Within TPSSh, K3SbO4 (P-43n) (-3% biaxial strain in the (001) plane) is found to have a calculated Eg^dir of 4.157 eV.
Ti₈Al₄CN₃ (P3̄m1, no. 164) ([11̄00] axis strained uniaxially by -1%) was studied in LDA, where its calculated energy band gap equals 0.0 eV.